DFT results

Within DFT (PBE), the (010) facet of strontium hafnium oxide Sr2HfO4 [Pbam] (10.3-Å-thick slab) is found to have a surface energy γ of 1.09 J/m^2. the alpha-cristobalite SiO2(100) surface [P41212] (12.7-Å-thick slab) was studied in MACE-MPA-0 (machine-learned potential), where its surface energy γ equals 1.79 J/m^2. As measured, SiO2 (amorphous) has a mean surface energy of 0.259 J/m² (296 K, surface enthalpy, dried precipitated silica gel, heat of solution calorimetry). the rock-salt ScN(110) surface [Fm-3m] (15.8-Å-thick slab) was studied in DFT-LDA (remark: doubtful: it includes the strain energy of another functional's geometry), where its surface energy γ equals 3.09 J/m^2. Within DFT (PBE), the (100) surface of WGeSi [P4/nmm] (8.1 Å film) (remark: doubtful: it includes the strain energy of another functional's geometry) is found to have a surface energy γ of 2.20 J/m^2. Within DFT-LDA, the (110) surface of CsSc3Au2Te6 [C2/m] (4.0 Å film) is found to have a surface energy γ of 0.48 J/m^2. Within DFT-LDA, the (11-20) surface of CoNiSi4 [R-3m] (3.7 Å film) is found to have a surface energy γ of 1.85 J/m^2. The (010) facet of iron nickel boride FeNiB2 [Pmn21] (10.2-Å-thick slab) was studied in DFT (PBEsol), where its surface energy γ equals 2.81 J/m^2. Within RPBE, the (010) facet of cadmium zinc telluride Cd2ZnTe3 [Imm2] (13.5-Å-thick slab) is found to have a surface energy γ of 0.17 J/m^2. The (010) facet of zirconium platinum germanide ZrPtGe2 [Pmn21] (12.5-Å-thick slab) was studied in MACE-MPA-0 (machine-learned potential), where its surface energy γ equals 1.12 J/m^2. The (100) facet of AgNiIn intermetallic [I4mm] (6.3-Å-thick slab) was studied in r2SCAN meta-GGA, where its surface energy γ equals 1.07 J/m^2. Within SevenNet-0+D3(BJ) (machine-learned potential), the tetragonal SrTiO3(100) surface [I4/mcm] (8.3-Å-thick slab) is found to have a surface energy γ of 1.36 J/m^2. The (100) surface of Th2Ga [I4/mcm] (11.2 Å film) was studied in LDA (VWN) (remark: doubtful: it includes the strain energy of another functional's geometry), where its surface energy γ equals 1.65 J/m^2. Within DFT-LDA, the 2H-Ag(0001) surface (14.1-Å-thick slab) (remark: doubtful: it includes the strain energy of another functional's geometry) is found to have a surface energy γ of 1.16 J/m^2. Experiment gives Ag (Fm-3m) a mean surface energy of 1.14 J/m² (crystal-vapour). The (100) facet of cobalt nickel silicide Co2NiSi6 [Immm] (3.8-Å-thick slab) was studied in DFT (PBE), where its surface energy γ equals 1.51 J/m^2. Within DFT (PBEsol), the (100) surface of YRu2P2 [I4/mmm] (6.0 Å film) is found to have a surface energy γ of 2.16 J/m^2. the α-Ga2O3(0001) surface [R-3c] (4.5-Å-thick slab) was studied in DFT (PBEsol), where its surface energy γ equals 1.19 J/m^2. Within DFT (PBEsol), the (001) surface of Ti3CN2 [Immm] (18.0 Å film) is found to have a surface energy γ of 2.92 J/m^2. the tetragonal GeO2(110) surface (9.4-Å-thick slab) was studied in PET-OMat-S (machine-learned potential), where its surface energy γ equals 0.90 J/m^2. the Fe(001) surface [Fm-3m] (3.4-Å-thick slab) was studied in DFT (PBE) (remark: doubtful: it includes the strain energy of another functional's geometry), where its surface energy γ equals 3.46 J/m^2. In experiments on Fe (phase not stated), the mean surface energy is 2.1 J/m² (generally measured just below melting point). Within DFT (PBEsol), the (10-10) facet of RuNi intermetallic [R-3m] (6.0-Å-thick slab) is found to have a surface energy γ of 2.92 J/m^2. The (100) surface of Mg6SiSnGe [Imm2] (6.9 Å film) was studied in DFT (PBE), where its surface energy γ equals 0.74 J/m^2. Within PET-OMat-S (machine-learned potential), the (11-20) facet of hafnium niobium tungsten carbide HfNbW2C3 [R3m] (6.3-Å-thick slab) is found to have a surface energy γ of 2.71 J/m^2. Within DFT (PBEsol), the (0001) surface of C40 VSi2 [P6422] (12.6 Å film) is found to have a surface energy γ of 2.39 J/m^2. the InAl2SbAs2(100) surface [Imm2] (4.2-Å-thick slab) was studied in DFT-LDA, where its surface energy γ equals 0.62 J/m^2. The (001) surface of TaNb4N5 [I4/m] (4.3 Å film) was studied in PET-MAD-S 1.6 (machine-learned potential), where its surface energy γ equals 1.20 J/m^2. the ordered Mg0.4Zn0.6O(100) surface [C2/m] (13.6-Å-thick slab) was studied in MACE-MPA-0+D3(BJ) (machine-learned potential), where its surface energy γ equals 1.38 J/m^2. the ordered Hf0.5Ti0.5O2(100) surface [C2/m] (10.1-Å-thick slab) was studied in SevenNet-0+D3(BJ) (machine-learned potential), where its surface energy γ equals 1.17 J/m^2. the bcc In(001) surface (7.4-Å-thick slab) was studied in r²SCAN+D4, where its surface energy γ equals 0.46 J/m^2. Experiment gives In (I4/mmm) a mean surface energy of 0.63 J/m² (generally measured just below the melting point). Within DFT (PBE), the In2GaAs2Sb(11-20) surface [P3m1] (8.8-Å-thick slab) is found to have a surface energy γ of 0.33 J/m^2. The (11-20) facet of indium gallium aluminum antimonide InGaAlSb3 [P3m1] (6.7-Å-thick slab) was studied in DFT (PBEsol), where its surface energy γ equals 0.53 J/m^2. Within DFT (PBEsol), the Cd4ZnS2Se3(100) surface [Imm2] (4.2-Å-thick slab) is found to have a surface energy γ of 0.32 J/m^2. Within DFT (PBEsol), the (001) surface of Hf3C2N [I4/mmm] (13.7 Å film) is found to have a surface energy γ of 2.02 J/m^2.